Calculated properties

formula  space group  theory  remark  formation energy [eV per atom]
TiPtCoAl  #216  PBEsol  not the ground state  -0.76
SrYIr4  F-43m  r²SCAN  -  -0.59
Sc<sub>3</sub>CoIn<sub>2</sub>  #123  HSE06  -  -0.58
Pd<sub>4</sub>CuAl<sub>3</sub>  #123  vdW-DF2  -  -0.69